First-principles data

r2SCAN gives an O atom (bonded to 2 Ga and 1 Zn; to 1 In, 2 Ga and 1 Zn without the defect; 2.79 Å from the defect) at interstitial H (charge -1; as a hydroxyl; nearest metals Zn at 2.4 Å, Ga at 2.4 Å, Ga at 2.8 Å, Ga at 3.4 Å and Ga at 3.6 Å) in amorphous InGaZnO4 (cooled at 270 K/ps) (remark: not checked against measurements; a learned potential made the glass; metals trap two of the electrons, and in HSE06 such forms are almost never as stable as charge +1; includes a lasting rearrangement of the glass; without the cell's charged background, about 0.2 eV higher per unit of positive charge; with the core hole its sign may differ) a ΔE_B(O 1s, initial state) with respect to the pristine-film O average of -0.03 eV and an initial-state O 1s core-level binding energy shift relative to the same atom in the defect-free structure of -0.44 eV.